Calculated properties

compound  space group  case  method  remark  result
HCl-mediated In–O bond scission in the In2O3 model cluster In(OH)F(H2O)-OIn(OH)2(H2O) in water  -  3 further explicit waters, etchant at 1 mol/L, its parts already together, a path on which the metal first binds the new group  ωB97M-V/SMD//B3LYP-D4  this method missed its lab check; the metal has fewer neighbors than in many solids, so may react far more easily than its film; the metal may hold too few waters; ωB97M-V's barriers on metals are below measured ones; forms with a further bridge, which can be much lower, were left out  gas-phase electronic energy term in the Gibbs free energy barrier ΔG‡ at 25 °C 22.5 kJ/mol; continuum solvation contribution to the Gibbs energy of activation at 25 °C 14.0 kJ/mol; ZPE contribution to ΔG‡ at 25 °C 0.1 kJ/mol; thermal enthalpy term in the activation free energy at 25 °C -3.9 kJ/mol; entropy term (-TΔS) of the free energy barrier at 25 °C 7.2 kJ/mol
diamond (carbon)  -  vacancy–N defect pair (V_C–N_C), net spin 2 μB at charge -1 and 1 μB at charge -2  DD-r2SCAN  such values missed their lab check  energy released on relaxing charge state -1 from the equilibrium geometry of charge state -2 to its own 0.11 eV; Huang–Rhys factor S for relaxation in charge state -1 from the geometry of charge state -2 1.3; effective vibrational quantum ħΩ at charge -1 along the generalized coordinate Q between charge states -1 and -2 82 meV; energy released on relaxing charge state -2 from the equilibrium geometry of charge state -1 to its own 0.11 eV; Huang–Rhys factor S for relaxation in charge state -2 from the geometry of charge state -1 1.3; effective vibrational quantum ħΩ at charge -2 along the generalized coordinate Q between charge states -1 and -2 85 meV
aminated monoclinic HfO2(001) with 3.8 bridging NH2 and 3.8 bridging OH per nm²  -  band of the bend of NH bonded to two Hf and Mo (the lower in wavenumber of 2 such; one mode per cell) at the reacting site after the step N-H* + MoO2Cl2 → N-MoO2Cl* + HCl, 1.1 nm² cell  r2SCAN+rVV10  not checked against measurements; the product may have lower forms  IR intensity per cell with the field normal to the surface 0.1 km/mol
the gas-phase protolysis Pt(CH3)3Cp + HCl → Pt(CH3)3Cl + CpH  -  -  ωB97X-D3(BJ)  -  Pt-Cl distance (new bond, first product) 2.33 Å; Mayer bond order of the first product's new platinum–chlorine bond 0.75; partial atomic charge (Hirshfeld) on Pt in product 1 0.52 e; length of the new hydrogen–carbon bond in the second reaction product 1.11 Å; Mayer's bond order for the new hydrogen-carbon bond in the second-listed product 0.92
amorphous gallium zinc oxide with an atomic Ga:Zn ratio of 1:1  -  O atom (bonded to 2 Ga and 1 Zn; 3.23 Å from the defect) at interstitial H (charge -1; as a hydroxyl; nearest metals Zn at 2.2 Å, Zn at 2.4 Å, Ga at 2.5 Å, Ga at 3.0 Å and Ga at 3.0 Å)  r2SCAN  such values missed their lab check; a learned potential made the glass; metals trap two of the electrons; includes a lasting rearrangement of the glass  ¹⁷O quadrupole coupling C_Q (eQV_zz/h) 4.73 MHz; η (EFG) 0.53
the reaction Al(CH3)2(Cp)* → Al(CH3)(Cp)* + CH3* on Al/Ir-terminated IrAl(110)  -  -  rev-vdW-DF2  this method missed its lab check; an adsorbate's ring lies on the surface, and has nearly left its metal; close to its periodic image, so may depend on the cell's size  forward activation barrier from the adsorbed reactant 0.32 eV
fluorine-passivated β-Ga2O3(010) with 11.6 fluorine atoms per nm²  -  ligand transfer F* + AlCl(CH3)2 → Cl* + AlF(CH3)2, which hands Cl to a top Ga atom (originally bonded to 3 F and 2 O), 1.37 nm² cell  r2SCAN+rVV10  not checked against measurements; the surface is metastable, as it has a lower form  E_ads before reaction (negative = bound) -2.41 eV; reaction energy from the separated reactants to the adsorbed products, before desorption -2.27 eV
gaseous C2H  -  name: ethynyl radical  binary-encounter-Bethe (BEB) theory on G0W0 levels//ωB97X-D3(BJ)  this method missed its lab check  maximum total ionisation cross section by electron impact 4.13 Å²
calcium and silicon co-doped GaN, hexagonal BN-like polymorph with planarity enforced, 8.33% and 8.33% of cation sites respectively  -  clamped to the wurtzite phase's (0001) plane at 0% biaxial strain, one quasi-random Ga40Ca4Si4N48 cell  PBEsol  not checked against measurements  unit-cell parameter a 3.206 Å; lattice constant c 5.039 Å
a free-standing (001) film of 6 cation layers cut from monoclinic (P21/c) ZrO2  -  with 3 H2O taken up on each face per 27 Å² cell  r2SCAN+rVV10  not checked against measurements  (d_1,2 − d_bulk)/d_bulk for cation planes numbered from the surface (mean over both sides of the slab) -1.5 %; (d_2,3 − d_bulk)/d_bulk for cation planes numbered from the surface (mean over both sides of the slab) -1.1 %; (d_3,4 − d_bulk)/d_bulk for cation planes numbered from the surface (mean over both sides of the slab) -0.6 %
amorphous indium zinc oxide with an atomic In:Zn ratio of 2:1  -  In atom (bonded to 5 O; 4.00 Å from the defect) at an O vacancy (charge 0; the missing O was bonded to 3 In and 1 Zn; nearest metals Zn at 1.8 Å, In at 1.8 Å, In at 2.5 Å, In at 2.7 Å and Zn at 3.8 Å)  r2SCAN  not checked against measurements; a learned potential made the glass; with the core hole its sign may differ  initial-state indium 1s core-electron binding energy minus its mean value in the film without defects -0.08 eV; In 1s BE shift (initial state only, same atom, defective minus pristine) 0.21 eV
SiC(CH3)(NCH3)2/NiSi(010) (Ni/Si-terminated, axis convention b < a < c)  -  -  r2SCAN+rVV10//rev-vdW-DF2  the same calculation in rev-vdW-DF2 missed its lab check; the surface itself rearranges; a pose that displaces a surface atom is lower  formation energy with CH4(g), NH3(g), SiH4(g) and H2(g) as reference species 3.08 eV
wurtzite zinc oxide  -  Zn-site Pb, neutral, 1e20 defects/cm³  HSE06 (partly with r2SCAN force constants) + T-matrix and Boltzmann transport  the same calculation in r2SCAN missed its lab check; the longest shear waves are probably too slow  ⟨τ_ph-def⁻¹⟩ at 0.5 THz (mass difference only) 0.055 ns⁻¹; ⟨τ_ph-def⁻¹⟩ at 1 THz (mass difference only) 1.1 ns⁻¹
CuPd  Pm-3m  in shear on (110) along [1-11], other stresses relaxed  RPBE  so low a stress is rough, and there may be a later peak  shear stress (true) at 1.4% applied shear strain 0.27 GPa; shear stress (true) at 3.5% applied shear strain 0.62 GPa
gaseous CrI3  -  name: chromium triiodide  binary-encounter-Bethe (BEB) theory on G0W0 levels//ωB97X-D3(BJ)  not checked against measurements  electron-impact TICS at 70 eV 19.5 Å²; electron-impact TICS at 100 eV 18.1 Å²; electron-impact TICS at 200 eV 13.6 Å²; electron-impact TICS at 500 eV 7.70 Å²; electron-impact TICS at 1000 eV 4.61 Å²
silicon–hydrogen bond cleavage by the OH⁻ ion in water for silicon modeled as a SiH(SiH3)F-H cluster  -  3 further explicit waters, etchant at 1 mol/L, an alternative to the lowest path found, associative path  DLPNO-CCSD(T)/CBS//B3LYP-D4 plus ωB97M-V/SMD solvation  this method missed its lab check; rough, as a constrained structure stands in for a saddle  largest free energy barrier at 25 °C measured from the reactants or any preceding minimum 55.1 kJ/mol
HfSiO4  I41/amd  F on O's site next to Ti on Hf's site, charge 0, spin 1/2, about Cs symmetry, nucleus: Hf with 8 O at 2.11 to 2.27 Å, 3.57 Å from the atom with the most spin  r2SCAN on HSE06 geometries  -  Voronoi spin population of the atom 0.004 electrons
BH3* → BH2* + H* on Rh(100)  -  -  harmonic transition-state theory on RPBE//rev-vdW-DF2  -  log10 k_fwd (s⁻¹) at 200 °C 13.0; log10 k_fwd (s⁻¹) at 300 °C 13.1; log10 k_fwd (s⁻¹) at 400 °C 13.1; log10 of the reverse rate coefficient in s⁻¹ per surface site at 300 °C, for unit coverages of the reacting species 8.9; log10 of the reactive sticking probability at 300 °C 0.0
NH2/NH-terminated β-Si3N4(0001) (6.0 NH2 nm⁻², 6.0 NH nm⁻²)  -  band of the N-H stretch of hydrogen-bonded NH bonded to Mo and Si (one mode per cell) at the reacting site after the step N-H* + Mo(NtBu)2(NMe2)2 → N-Mo(NtBu)2(NMe2)* + HNMe2, 1.5 nm² cell  r2SCAN+rVV10  the product may have lower forms  avg. bond length (stretching bonds) 1.025 Å; bond-parallel Cartesian force constant k_∥ between the two bonded atoms 36.8 eV/Å²; hydrogen-bonded H···N separation 2.07 Å
α-germanium  -  O–S defect pair (O_i–S_Ge), at the measured lattice, charge +1, Cs symmetry, local vibrational mode: the highest of 3, an asymmetric Ge-O-Ge stretch  r2SCAN  the cell may be too small  mode kinetic energy fraction on the defect O 0.91; fraction of the mode's kinetic energy on a Ge atom 1.76 Å from the defect's O atom 0.06; fraction of the mode's kinetic energy on a Ge atom 1.80 Å from the defect's O atom 0.03; displacement angle θ relative to ⟨111⟩ (defect O) 4 deg
bare TiN(100)  -  surface Ti atom (bonded to 5 N, and to Si of the adsorbate; level with the adsorbate-free surface's top heavy atom) beside intact adsorbed SiH3, coverage 0.86 per nm²  RPBE ΔSCF on r2SCAN+rVV10 geometries  its lab check passed, but had no case like this; its calibration, in a metal, may not carry over  Ti 2p3/2 binding energy (referenced to the Fermi level, calibrated to one measured line) 454.82 eV
the reaction SiClF3* → SiClF2* + F* on Si-terminated ZrSi2(021) (axes c < a < b)  -  -  RPBE//rev-vdW-DF2  the saddle is mainly another motion than the bond's breaking; the reactant is unbound in this method, so this means little  forward activation barrier from the adsorbed reactant 0.65 eV
O vacancy with 2 N in place of 2 O beside it near the interface of orthorhombic Hf0.5Zr0.5O2(100) on amorphous Al2O3  -  0.0 Å into the amorphous Al2O3 from interface 1  HISS  one site in one model; a lower structure may be missing; involves a charge at which two N have bonded as N2 or its anion; includes a wider rearrangement of the stack; not checked against measurements  passivation reaction energy (negative if exothermic) exchanging atoms with N2 molecules and O2 molecules (Fermi level at mid-gap of orthorhombic Hf0.5Zr0.5O2) 8.24 eV
gaseous MgCl(NEtMe)  -  name: chloro(ethylmethylamido)magnesium  G0W0@ωB97X-D3(BJ)//ωB97X-D3(BJ)  not checked against measurements  E_B of occupied level 8 (numbered from the HOMO, degenerate levels grouped) 14.5 eV; E_B of occupied level 9 (numbered from the HOMO, degenerate levels grouped) 15.1 eV; E_B of occupied level 10 (numbered from the HOMO, degenerate levels grouped) 15.9 eV; E_B of occupied level 11 (numbered from the HOMO, degenerate levels grouped) 16.3 eV; E_B of occupied level 12 (numbered from the HOMO, degenerate levels grouped) 19.5 eV; E_B of occupied level 13 (numbered from the HOMO, degenerate levels grouped) 21.5 eV
low quartz (silica)  -  Li–C defect pair (Li_i–C_Si), charge 0, spin 1/2, about C1 symmetry, nucleus: C with 3 O at 1.32 to 1.40 Å, part of the defect and with the most spin  HSE06  -  ¹³C hyperfine tensor eigenvalue with the smallest absolute value 399 MHz; principal ¹³C hyperfine coupling constant of intermediate magnitude 399 MHz; principal ¹³C hyperfine coupling constant of largest magnitude 615 MHz; core-polarization contribution to the ¹³C isotropic hyperfine coupling constant -73.8 MHz
interstitial H in amorphous In2O3 (in cells of 150 atoms)  -  150-atom sample no. 2  HSE06 (relaxed in HSE06) + transition-state theory with r2SCAN prefactors  a learned potential made the glass; the activation energy is too high, to judge by measurements on In-Ga-Zn oxides  defect diffusivity at 100 °C in charge state +1, as log10(D in cm²/s) -20.6; defect diffusivity at 200 °C in charge state +1, as log10(D in cm²/s) -16.5; defect diffusivity at 300 °C in charge state +1, as log10(D in cm²/s) -13.9; defect diffusivity at 400 °C in charge state +1, as log10(D in cm²/s) -12.1
sapphire (alumina)  -  Al-site Bi, charge +1, spin 1/2, about C3 symmetry, nucleus: Al with 6 O at 1.80 to 1.98 Å, 2.96 Å from the atom with the most spin, mean of 3 alike  PBEsol on HSE06 geometries  the isotropic part lacks core polarization  isotropic hyperfine parameter a for ²⁷Al -4.28 MHz; ²⁷Al dipolar hyperfine coupling b (A_∥ = a_iso + 2b) 0.29 MHz
amorphous indium gallium oxide with an atomic In:Ga ratio of 2:1  -  In atom (bonded to 5 O; 3.38 Å from the defect) at interstitial H (charge +1; as a hydroxyl; nearest metals Ga at 2.5 Å, In at 2.7 Å, In at 2.8 Å, Ga at 3.1 Å and In at 3.1 Å)  r2SCAN  not checked against measurements; a learned potential made the glass; includes a lasting rearrangement of the glass; without the cell's charged background, about 0.2 eV higher per unit of positive charge; with the core hole its sign may differ  initial-state indium 1s core-electron binding energy minus its mean value in the film without defects -0.01 eV; In 1s BE shift (initial state only, same atom, defective minus pristine) 0.05 eV
F-modified MgO(100) (O → 2 F, 11.4 per nm²), initially bare  -  recoil ejection of MgF4 from the surface, kick along the outward normal to the group MgF4 as a whole with ligands that it shared with its neighbours, which has 1 Mg-F and 7 F-Mg bonds to the surface and whose Mg lies 0.45 Å below the highest atom, 1.41 nm² cell at 0 K  r2SCAN+rVV10 on r2SCAN geometries  not checked against measurements; may be of another electronic state than r2SCAN's  unrelaxed removal energy of neutral MgF4 (all atoms fixed) 18.91 eV
In-Ga-Zn oxide (amorphous, 1:3:6 metal atomic ratio)  -  O atom (of those within 4 Å) whose 1s level changes most at an O vacancy (charge 0)  r2SCAN ΔSCF  not checked against measurements; a learned potential made the glass; some sites may ionize in a larger cell; some sites include a lasting rearrangement of the glass  mean O 1s core-level binding-energy shift over 33 sites (relative to the O mean in the defect-free film) -0.02 eV; O 1s chemical shift with respect to the average O 1s binding energy in the defect-free film, lowest of 33 sites -0.74 eV; O 1s BE shift vs. the defect-free film's O mean (highest of 33 sites) 1.26 eV; O 1s ΔBE spread (1σ over 33 sites) 0.40 eV; chemical shift of the O 1s binding energy with respect to its average in the defect-free film, averaged over the 3 O atoms bound to 1 Ga and 2 Zn -0.01 eV
BCl3 adsorbed on bare Ag(111)  -  coverage 0.87 per nm², intact  r2SCAN+rVV10  -  deformation energy of the substrate 0.00 eV; adsorbate deformation energy 0.00 eV; interaction energy of the strained adsorbate and surface in the distortion/interaction analysis -0.48 eV; dispersion component of the adsorption energy from the nonlocal correlation functional -0.34 eV; change in zero-point energy upon adsorption 0.00 eV; highest-frequency harmonic mode of the adsorbate 929 cm^-1
single chromium atom adsorbed on a suspended InSe monolayer  -  -  dielectric-dependent range-separated hybrid r2SCAN  -  stable defect charge q (E_F = midgap) 1 e; highest stable charge state 1 e; q_min (stable charge states) -1 e